Crystal, Space group, Case, Method, Remark, Result
amorphous phase of In-Ga-Zn-O with 2:1:1 cation stoichiometry, -, "Ga atom (neighbours O at 1.82, 1.82 and 1.94 Å; H at 1.63 Å; nearest metal In at 3.10 Å; 1.63 Å from the defect) at an O vacancy holding one H (charge +1; as H on metal; the missing O was bonded to 1 In and 2 Ga; nearest metals Ga at 1.7 Å, Ga at 2.2 Å, In at 2.3 Å, In at 3.0 Å and Zn at 3.4 Å)", HSE06 on r2SCAN geometries, "such values missed their lab check; a learned potential made the glass; the sign means little, as η is near 1", ⁷¹Ga quadrupolar coupling constant C_Q -21.3 MHz; electric field gradient asymmetry parameter 0.90
substitutional Ti at the Al site in an amorphous Al₂O₃ stack between Mo(110) electrodes with 6.2 extra O/nm², -, "interface #2, 9.4 Å from the electrode's outermost atomic layer, in amorphous Al₂O₃, CN = 4 (O), 8.9×10¹³/cm²", DFT-r2SCAN, one site in one model; not checked against measurements, formation energy at the electrode's Fermi level (against hcp Ti and fcc Al) 1.02 eV
gaseous GeMe3(NHtBu), -, name: (tert-butylamino)trimethylgermane, G0W0@ωB97X-D3(BJ)//ωB97X-D3(BJ), -, "electron binding energy of occupied level 7, numbered downward from the highest with degenerate levels taken together 13.7 eV; electron binding energy of occupied level 8, numbered downward from the highest with degenerate levels taken together 13.9 eV; electron binding energy of occupied level 9, numbered downward from the highest with degenerate levels taken together 14.3 eV; electron binding energy of occupied level 10, numbered downward from the highest with degenerate levels taken together 15.1 eV; electron binding energy of occupied level 11, numbered downward from the highest with degenerate levels taken together 15.9 eV; electron binding energy of occupied level 12, numbered downward from the highest with degenerate levels taken together 16.5 eV"
cubic zirconium nitride, Fm3̄m, S at a vacancy trap on the N sublattice, r2SCAN+rVV10 on rescaled r2SCAN geometries, "not checked against measurements; the lowest interstitial has a host atom off its site, which may take a high barrier to reach; in the undisturbed crystal it would dissolve less, bind to vacancies much more strongly and perhaps move faster; the small cell strains the interstitial, raising its energy", log10 of the vacancy concentration per host atom required to trap 50% of the S at 100 °C -79.5; log10 of the vacancy concentration per host atom required to trap 50% of the S at 400 °C -43.6; log10 of the vacancy concentration per host atom required to trap 50% of the S at 800 °C -26.9
c-BN, -, "Zn on B's site, charge 0, spin 1/2, about C3v symmetry, nucleus: N with 3 B at 1.53 Å and 1 Zn at 1.86 Å, with the most spin", DFT-HSE06, -, PAW-sphere p spin population of the atom 0.301 electrons
wurtzite aluminum nitride, P6₃mc, "Re_Al center, charge -1, spin 5/2, about C3v symmetry, nucleus: Al with 4 N at 1.85 to 1.90 Å, 3.22 Å from the atom with the most spin, mean of 3 alike", DFT-HSE06, the isotropic part lacks core polarization, ²⁷Al Fermi contact coupling A_iso 5.88 MHz; ²⁷Al anisotropic hyperfine constant b (A∥ = a + 2b) 0.58 MHz
H-covered Ge(001)-2×1, -, "reaction SiH3CH3(g) + H* → SiH2CH3* + H2(g) (exchange with a surface group; the two bonds swap partners) at a surface Sn atom next to Ge, 2.56 nm² cell", rev-vdW-DF2//r2SCAN+rVV10, not checked against measurements, "adsorption energy of the reactant before it reacts (negative values mean binding) -0.24 eV; overall reaction energy, from separated reactants to separated products -0.44 eV; reaction energy to the adsorbed product state, referenced to the separated reactants, before desorption -0.47 eV; energy required to desorb the gaseous product 0.02 eV"
bare rutile TiO₂(110), -, "ordered monolayer of the thiol C6H6S (R-SH → RS* + H*, R = phenyl, H* on a surface anion), coverage 3.49 molecules nm⁻², 2 per surface cell", rev-vdW-DF2, "this kind of calculation missed its lab check; sensitive to the slab's thickness; such tilts were far too large; protons moved, so the layer isn't quite the equation's product", mean θ_tilt (tail axis to surface normal) 48.5 degrees
non-crystalline Ga-Zn oxide of metal composition Ga:Zn = 1:2, -, "H atom (of a hydroxyl; nearest O at 1.002 and 1.57 Å; its O has Ga at 1.83 Å (which has 4 O), Zn at 1.98 Å (4 O)) at an O vacancy holding two H (charge +2; as one H on metal and a hydroxyl; the missing O was bonded to 2 Ga and 1 Zn; nearest metals Ga at 1.9 Å, Ga at 1.9 Å, Ga at 2.9 Å, Zn at 3.0 Å and Zn at 3.3 Å)", LAK on r2SCAN geometries, "such values missed their lab check, which had only other elements; a learned potential made the glass", ²H C_Q 0.183 MHz; electric field gradient asymmetry parameter 0.10
decomposition of SiH₂I₂* to SiH₂I* + I* over Ni/Si-terminated NiSi(111) in the presence of coadsorbed CO (8.6 nm⁻²), -, lateral cell area: 1.16 nm², harmonic transition-state theory on RPBE//rev-vdW-DF2, "the surface itself rearranges; it may split as it lands; the layer rearranges into a higher form than its reference, and a lower one may exist; the reactant is unbound in this method, so this means little", log10 k_fwd (s⁻¹) at 200 °C -16.2; log10 k_fwd (s⁻¹) at 300 °C -11.2; log10 k_fwd (s⁻¹) at 400 °C -7.7
SiH2I adsorbed on Si-terminated PtSi(011) (axes b < a < c) precovered with 3.8 CH3 per nm², -, lateral cell area: 1.58 nm², rev-vdW-DF2, -, "shortest bond between an Si atom of the adsorbate and an Si atom of the surface 2.34 Å; r_max(Si–H), adsorbate-internal bonds 1.50 Å; d(Si–I) in the adsorbate 2.50 Å"
Ta substituting for Al at the Σ3 (111)[11̄0] symmetric tilt grain boundary in IrAl with the CsCl structure, -, one impurity atom per 0.62 nm², RPBE, not checked against measurements; the fracture surfaces are metastable, "Rice-Wang strengthening energy per solute atom (positive = strengthening, negative = embrittling), solute in its most stable site on either fracture surface 0.36 eV"